First-principles data

Task: estimate the AM05 result for Y₄Bi₃Sb in Pm-3m (remark: doubtful: it includes the strain energy of another functional's geometry).
Answer: energy of mixing from YBi and YSb in the Fm-3m structure 3.681 meV/atom